Computed values

Formula & Space group & Method & Remark & Result & experiment \\
\hline
Al₃As₃Ge₂ & #160 & HSE06 & - & calculated least direct gap 1.50 eV & - \\
Mo₂Sb₃Te₄Ti & #42 & r2SCAN+rVV10 & - & calculated least direct gap 0.67 eV & - \\
F₆NaNb₂O₅Ta & #15 & r2SCANh & - & calculated least direct gap 5.02 eV; calculated band gap with spin-orbit coupling 4.65 eV; density 4.26 g/cm³; energy above competing phases 38 meV/atom & - \\
CaHMnP & #129 & HSE06 & - & calculated least direct gap 1.59 eV & - \\
Au2SiTe3 & Cmc21 & HSE06 & - & calculated least direct gap 0.30 eV & - \\
CaN₄Ta₂ & #12 & HSE06 & - & calculated least direct gap 2.30 eV & - \\
β-trimagnesium diantimonide & - & HSE06 & - & calculated least direct gap 1.78 eV & - \\
CdCu₂Se₂SiTe₂ & #42 & HSE06 & - & calculated least direct gap 1.18 eV; calculated band gap with spin-orbit coupling 1.05 eV & - \\
Ga₂GeO₅ & #62 & HSE06 & - & calculated least direct gap 4.43 eV & - \\
MgCd2As2 & P-3m1 & r2SCAN+rVV10 & - & calculated least direct gap 0.46 eV & - \\
MgO₁₁Ta₄ & #5 & HSE06 & - & calculated least direct gap 4.15 eV; calculated band gap with spin-orbit coupling 4.13 eV & - \\
C₂CsKPd & #12 & HSE06 & - & calculated least direct gap 2.40 eV & - \\
high-pressure orthorhombic iron tetraphosphide & - & HSE06 & - & calculated least direct gap 2.18 eV & FeP4 (monoclinic, P21/c): band gap 0.32 eV (300 K, thermal gap, twice the resistivity activation energy, resistivity vs temperature) \\
h-MgO & P63/mmc & HSE06 & - & calculated least direct gap 5.05 eV; density 3.04 g/cm³; energy above competing phases 50 meV/atom & MgO (NaCl type, Fm-3m): band gap 8.0 eV; MgO (periclase, Fm-3m): density 3.6 g/cm³ (specific gravity) \\
Bi₂CCa₆ & #164 & HSE06 & - & calculated least direct gap 0.11 eV & - \\
Ag2CuPO4 & P1 & r2SCAN+rVV10 & - & calculated least direct gap 1.20 eV & - \\
TlCuHfTe3 & Cmcm & HSE06 & - & calculated least direct gap 0.48 eV & - \\
Be6Al4Si8C11N4 & Cm & r2SCAN+rVV10 & - & calculated least direct gap 1.02 eV & - \\
NaRaH3 & Imma & HSE06 & - & calculated least direct gap 3.24 eV & - \\
oxygen monofluoride (OF) & #15 & HSE06 & - & calculated least direct gap 4.46 eV & - \\
Ge₂O₁₀Ti₃ & #35 & HSE06 & - & calculated least direct gap 3.20 eV; calculated band gap with spin-orbit coupling 3.20 eV; density 5.02 g/cm³; energy above competing phases 45 meV/atom & - \\
NaP₂PrS₆ & #14 & HSE06 & 4f levels left out & calculated least direct gap 3.88 eV & - \\
ordered MgIn₂Se₁.₅S₂.₅ & #8 & HSE06 & - & calculated least direct gap 2.15 eV & - \\
diarsenic tritelluride (As₂Te₃) & #62 & HSE06+D3 & - & calculated least direct gap 0.67 eV; density 6.53 g/cm³; energy above competing phases 61 meV/atom & As2Te3 (monoclinic, C2/m): band gap 1.0 eV (0 K), density 6.25 g/cm³ \\
CaCeNb₂O₈ & #5 & r2SCAN & - & calculated least direct gap 1.96 eV & - \\
Ag₂LiS₃SbSe & #7 & HSE06 & - & calculated least direct gap 1.71 eV & - \\
HfO₃Sn & #160 & HSE06 & - & calculated least direct gap 3.70 eV; calculated band gap with spin-orbit coupling 3.69 eV & - \\
NiO₃Ra & #166 & HSE06 & - & calculated least direct gap 1.59 eV & - \\
bismuth pyrotitanate (Bi₂Ti₂O₇) & #4 & HSE06 & - & calculated least direct gap 3.92 eV & Bi2Ti2O7 (pyrochlore, Fd-3m): band gap 2.8 eV (approximate) \\
BaWO4 & I41/amd & HSE06 & - & calculated least direct gap 6.12 eV & - \\
La₂S₂Se₂Sr & #24 & HSE06 & - & calculated least direct gap 2.82 eV; density 5.42 g/cm³; energy above competing phases 25 meV/atom & - \\
Cu₂Te₄TiZn & #111 & HSE06 & - & calculated least direct gap 2.00 eV & - \\